Calculated properties

Task: estimate the r2SCAN+rVV10 result for C26H22N4O10Zn2 (space group P-1).
Answer: rate of change of the band gap with pressure -49.8 meV/GPa, calculated V(dE_g/dV) 0.96 eV, calculated direct band gap deformation potential ∂Eg,dir/∂ln V 0.92 eV and K 19.3 GPa

Task: estimate the r²SCAN result for rhombohedral Cu₃Cr₈SnS₁₆ (space group R3m).
Answer: 11 component of the elastic stiffness tensor in Voigt notation 151 GPa, 12 component of the elastic stiffness tensor in Voigt notation 69.9 GPa, 13 component of the elastic stiffness tensor in Voigt notation 62.2 GPa, 33 component of the elastic stiffness tensor in Voigt notation 150 GPa, 44 component of the elastic stiffness tensor in Voigt notation 34.9 GPa and 14 component of the elastic stiffness tensor in Voigt notation -5.5 GPa

Task: estimate the r²SCAN result for tetragonal ZrNiIr₂ (space group P4/mmm).
Answer: Bader volume averaged over Zr sites 11.2 Å3, Bader volume averaged over Ni sites 11.6 Å3 and Bader volume averaged over Ir sites 18.1 Å3

Q: What does r²SCAN give for La5YIn4 (space group P4/mmm)?
A: The E_f is -0.50 eV atom⁻¹.

Task: estimate the r2SCAN+rVV10 result for Rb4RaCl6 (space group Cmcm).
Answer: distance to the convex hull 45 meV/atom, atomization energy per atom 3.60 eV atom⁻¹, mass per unit volume 3.37 g/cm³ and spin-orbit-corrected formation energy per atom -2.425 eV atom⁻¹

Task: estimate the r²SCAN result for tetragonal Mn₂FeNi (space group P4mm).
Answer: ⟨q_Bader⟩(Mn) 0.22 e, ⟨q_Bader⟩(Fe) 0.08 e and ⟨q_Bader⟩(Ni) -0.52 e

Q: What does r²SCAN give for tetragonal CaY₂MgO (space group P4/mmm)?
A: The volume-normalised absorption cross-section of a small spherical particle in water over 400–700 nm is 22 μm²/μm³ and the volume-normalised absorption cross-section of a small spherical particle in water over 700–1350 nm is 7.8 μm²/μm³.

Task: estimate the r²SCAN result for RhCu8 (space group I4/mmm).
Answer: Fermi-level DOS projected onto Rh 4d orbitals (per eV per Rh atom) 0.80 and Fermi-level DOS projected onto Cu 3d orbitals (per eV per Cu atom) 0.14

Q: What does r2SCAN shifted to the HSE06 gap give for tetragonal LiEuPS₄ (space group I4₁/acd)?
A: The calculated optical absorption onset relative to Eg is 0.05 eV, the photon energy at which the direct absorption coefficient reaches 10 μm⁻¹ is 2.87 eV, the absorption coefficient at 589 nm from direct transitions is 0.00 per μm and the η_max of an ideal 0.5 μm thick solar cell (direct transitions only) is 11.1 %.

Task: estimate the r²SCAN result for monoclinic Sr₂YAgS₄ (space group P2/m).
Answer: K/G 2.10, longitudinal sound velocity vL 4.86 km s⁻¹, transverse elastic wave velocity vt 2.62 km s⁻¹, vm 2.93 km s⁻¹, Debye temp. 301 K and minimum lattice thermal conductivity 0.67 W/(m·K)

Task: estimate the r2SCAN shifted to the HSE06 gap result for cubic Rb₄Pa₃NpO₁₂ (space group Im-3m).
Answer: refractive index n (λ → ∞) 1.95, ε∞ 3.80, index of refraction at 589 nm 1.99, Vd 36, photon energy at which the direct absorption coefficient reaches 1 μm⁻¹ 4.47 eV and calculated optical absorption onset relative to Eg 1.15 eV

Q: What does r²SCAN give for CaNi9Si2 (space group I41/amd)?
A: The electric field gradient Vzz at Ca is 0.42 ×10²¹ V/m², the Ca-site field-gradient asymmetry parameter is 0.00, the magnitude of the Ca quadrupole coupling constant is 0.410 MHz, the highest Ca NQR frequency is 0.088 MHz, the electric field gradient Vzz at Si is 2.67 ×10²¹ V/m² and the Si-site field-gradient asymmetry parameter is 0.04.

Task: estimate the r²SCAN result for rhombohedral Sr₆CdZr(BO₃)₆ (space group R-3).
Answer: bulk modulus B0 77 GPa

Task: estimate the r²SCAN result for Ta2Al5Ge5 (space group Cmcm).
Answer: product of resistivity and electron mean free path along the least favourable axis 91.0 ×10⁻¹⁶ Ω m²

Q: What does r²SCAN give for tetragonal SrPtZnGa₂ (space group I-4m2)?
A: The number of electrons in occupied 5d states per Pt atom is 9.1, the platinum 5d band centre (filled states only, Fermi level at zero) is -3.30 eV, the number of electrons in occupied 3d states per Zn atom is 9.9, the zinc 3d band centre (filled states only, Fermi level at zero) is -7.56 eV, the number of electrons in occupied 4s states per Ga atom is 1.4 and the gallium 4s band centre (filled states only, Fermi level at zero) is -6.59 eV.

Task: estimate the r2SCAN+U result for orthorhombic SmTiO₃ (space group Pnma).
Answer: hole effective mass along [010] 7.1 m₀, hole effective mass along the c axis 8.5 m₀ and effective hole mass parallel to a 12 m₀